Calculated properties

monoclinic O2Zr in P21/c, Va_Zr-Va_O pair, charge -1, spin 1/2, on the O site with 3 Zr at a mean 2.09 Å, about C1 symmetry, nucleus: Zr with 7 O at 2.02 to 2.29 Å, 2.15 Å from the atom with the most spin | HSE06 hybrid DFT (remark: this charge is never the stable one; the isotropic part is numerically unsure by about 3 MHz; the isotropic part lacks core polarization) | isotropic ⁹¹Zr HFCC 12.9 MHz
ordered Hf0.5Zr0.5O2 in Pc, Ti_Hf defect, polar orthorhombic phase, Hf and Zr in alternate (001) planes, charge +2, spin 1, about C1 symmetry, nucleus: Zr with 7 O at 2.10 to 2.23 Å, 2.19 Å from the atom with the most spin | HSE06 hybrid DFT (remark: hardly checked against measurements for such a metal; a lower, rearranged state exists; the isotropic part is numerically unsure by about 3 MHz; the isotropic part lacks core polarization) | isotropic ⁹¹Zr HFCC 6.13 MHz